DFT results

Q: What does DFT-r2SCAN give for an O atom (bonded to 2 In, 1 Ga and 1 Zn; 3.11 Å from the defect) at an O vacancy holding one H (charge -1; as H on metal; the missing O was bonded to 4 In; nearest metals In at 1.5 Å, In at 2.1 Å, In at 2.2 Å, In at 2.5 Å and Zn at 3.7 Å) in amorphous In-Ga-Zn oxide (In:Ga:Zn = 5:1:6) (remark: such values missed their lab check; a learned potential made the glass; it may ionize in a larger cell; metals trap two of the electrons, and in HSE06 such forms are almost never as stable as charge +1)?
A: The C_Q (e²qQ/h) of ¹⁷O is 2.50 MHz and the quadrupole asymmetry parameter η is 0.57.

Q: What does DFT-r2SCAN give for an O vacancy near the interface of La-doped HfO2/SiO2 on Si(001) (1.0 Å into the amorphous HfO2 from interface 2, the first interface of SiO2 with HfO2, total charge +1, reaction: H in the O vacancy → the vacancy + H on a nearby anion) (remark: one path at one site in one model; not checked against measurements)?
A: The forward activation energy is 1.55 eV, the reverse activation energy is 0.53 eV and the energy difference between final and initial states, E$_{f}$ − E$_{i}$ is 1.03 eV.

Q: What does LAK ΔSCF on r2SCAN geometries give for a Ga atom (neighbours O at 1.82, 1.83, 1.86 and 1.88 Å; nearest metal Ga at 2.82 Å; 1.96 Å from the defect) at an O vacancy (charge +2; the missing O was bonded to 3 Ga; nearest metals Ga at 2.0 Å, Ga at 2.1 Å, Ga at 2.7 Å, Ga at 2.7 Å and Zn at 3.2 Å) in a-GaZnO (Ga:Zn = 5:1) (remark: not checked against measurements; a learned potential made the glass; without the cell's charged background, about 0.2 eV higher per unit of positive charge)?
A: The XPS chemical shift ΔE$_{b}$ of the Ga 2p level relative to its mean in the defect-free film is 0.21 eV.

Q: What does ωB97M-V/SMD//B3LYP-D4 give for the first intermediate in the aqueous cleavage of the Si-O bond of Si(OH)3-OSiH3 (a cluster model of SiO2) by H3PO4 (1 further explicit water, etchant at 1 mol/L, associative path; at this point: adduct)?
A: The Wiberg bond order (WBO) of the silicon–oxygen bond to the leaving group is 0.61, the q$_{IAO}$(central Si) is 1.88 e and the net atomic charge of the leaving O from IAO population analysis is -1.04 e.

Task: estimate the PW6B95-D3(BJ)//ωB97X-D3(BJ) result for the gas-phase abstraction Rh(EtCp)(cod) + OH → Rh(cyclo[CH2CH2CHCHCH2CHCHCH])(EtCp) + H2O (cod: 1,5-cyclooctadiene) (remark: the same calculation in ωB97M-V missed its lab check on transition metals' reaction enthalpies).
Answer: Δ$_{r}$H(298 K) -128.5 kJ mol⁻¹

Task: estimate the DFT-r2SCAN result for an O atom (bonded to 2 Ga and 1 Zn; 3.83 Å from the defect) at interstitial H (charge -1; as H on metal; nearest metals Zn at 1.6 Å, Ga at 1.9 Å, Ga at 2.9 Å, Ga at 2.9 Å and Ga at 3.0 Å) in a-GaZnO (Ga:Zn = 2:1) (remark: not checked against measurements; a learned potential made the glass; usually not the lowest form at this charge; without the cell's charged background, about 0.2 eV higher per unit of positive charge; with the core hole its sign may differ).
Answer: O 1s BE shift (initial state only) vs. mean O BE of the defect-free film -0.48 eV and defect-induced initial-state shift in the O 1s binding energy of the same atom -0.12 eV

Q: What does DFT-HSE06 give for an O atom (bonded to 1 H at 1.00 Å and 2 Ge at 1.85 to 1.93 Å; bonded to the added H; 1.7 Å into the amorphous GeO2 from the interface) at interstitial H (charge +1; 1.7 Å into the amorphous GeO2 from the interface) in a stack of Ge(001)–GeO$_{2}$ interface (remark: one small model of the interface)?
A: The IAO partial charge on O in the ground state is -0.72 e.

Task: estimate the DD-RSH-CAM result for Bi-site Ge (Ge$_{Bi}$) in rhombohedral Bi$_{2}$Se$_{3}$ (space group R$\bar{3}$m) (remark: a further charge may be stable; this method missed its lab check).
Answer: max. stable charge state q 1 e and minimum stable charge q$_{min}$ -1 e

Task: estimate the DFT-HSE06 result for O vacancy near the amorphous Al$_{2}$O$_{3}$/amorphous SiO$_{2}$ interface (3.2 Å from interface 2 in a-Al$_{2}$O$_{3}$, coordinated by 3 Al) (remark: one site in one model; not converged with the cell's size; an unsure charge correction; a lower structure may be missing; this method missed its lab check).
Answer: effective U for charge state +1 -0.98 eV

Q: What does LAK on r2SCAN geometries give for a Ga atom (bonded to 4 O; 3.43 Å from the defect) at an O vacancy holding one H (charge +1; as H on metal; the missing O was bonded to 2 Ga and 1 Zn; nearest metals Ga at 1.7 Å, Ga at 1.7 Å, Zn at 2.6 Å, Ga at 3.5 Å and Zn at 3.5 Å) in a-InGaZnO (In:Ga:Zn = 2:3:1) (remark: such values missed their lab check; a learned potential made the glass; includes a lasting rearrangement of the glass)?
A: The C_Q (e²qQ/h) of ⁷¹Ga is 13.0 MHz.

Task: estimate the r2SCAN ΔSCF on r2SCAN+rVV10 geometries result for a surface Ta atom (bonded to H and 3 N, and to C of the adsorbate; level with the adsorbate-free surface's top heavy atom) beside reacted HCOOH (split into CH2O (on Ta) and O (on Ta)) on bare θ-TaN(0001), ending in Ta (adsorbate coverage of 1.12 per nm²) (remark: its lab check passed, but had no case like this; the surface is metastable, as it has a lower form; other products may be lower).
Answer: XPS chemical shift of Ta 4f7/2 from the substrate component -0.74 eV, initial-state part of BE(Ta 4f7/2) − BE(substrate Ta 4f7/2) -0.32 eV and final-state contribution to the Ta 4f7/2 core-level shift relative to the substrate peak -0.42 eV

Q: What does LAK on r2SCAN geometries give for a Zn atom (bonded to 4 O; 3.69 Å from the defect) at interstitial H (charge +1; as a hydroxyl; nearest metals In at 2.6 Å, Ga at 2.6 Å, In at 2.7 Å, In at 3.1 Å and In at 3.2 Å) in a-InGaZnO (In:Ga:Zn = 2:1:3) (remark: such values missed their lab check; a learned potential made the glass; includes a lasting rearrangement of the glass)?
A: The C_Q (e²qQ/h) of ⁶⁷Zn is 28.1 MHz.

Task: estimate the HSE06 on r2SCAN+rVV10 geometries result for monoclinic (P21/c) ZrO2 with Nd on 6.25% of the cation sites and compensating vacancies on 1.56% of the O sites (clamped to the polar phase's (001) plane at -2% biaxial strain, in its own lowest orientation, one quasi-random Zr30Nd2O63 cell) (remark: not checked against measurements; 4f levels left out).
Answer: theoretical VBM–CBM gap (counting any defect levels) 5.0 eV

Q: What does r2SCAN+rVV10 give for the reaction Zn-O + HCl → Zn-Cl + H-O of one molecule with one Zn-O bond in ZnSnO$_{3}$ glass (at one 2 Å bond picked for a low transition state and for a low product, with the attacked Zn bonded to 4 O, and the leaving O to 1 Zn and 2 Sn at angles of 102° and 117° to the bond, in the product) (remark: a learned potential made the glass; other bonds change too; the molecule falls apart with no barrier)?
A: The interatomic distance from the attacked Zn center to the leaving-group O is 3.12 angstrom, the r(Zn_attacked–Cl_molecule) is 2.35 angstrom, the distance between the Cl of the molecule and the transferred H is 2.06 angstrom and the O(leaving)–H(transferred) distance is 0.98 angstrom.

Task: estimate the DD-r2SCAN result for Zn on Cu's site in Cu2O (space group Pn-3m) (net spin 0 μB at charge +1 and 1 μB at charge 0).
Answer: charge-state transition level (+/0) referenced to the VBM 1.32 eV and donor ionization energy (+/0) 0.82 eV

Task: estimate the r2SCAN+rVV10 result for one triplet O2 molecule in La$_{2}$Si$_{2}$O$_{7}$ glass (at rest in the lowest-energy site of one cell, centered 1.63 Å from the nearest atom of the pristine glass, shortest O–O contact 2.64 Å) (remark: a learned potential made the glass; bonds of the glass change; the search can miss sites where the gas takes an electron or reacts).
Answer: guest harm. vib. freq. (highest, glass fixed) 1510 cm-1, 2nd largest harmonic wavenumber of the guest species with the host immobilized 190 cm-1, 3rd highest harmonic vibrational wavenumber of the guest in the rigid glass 180 cm-1, harmonic vibrational frequency of the guest's 4th highest mode with the glass atoms frozen 150 cm-1, harmonic vibrational frequency of the guest's 5th highest mode with the glass atoms frozen 100 cm-1 and harmonic vibrational frequency of the guest's 6th highest mode with the glass atoms frozen 90 cm-1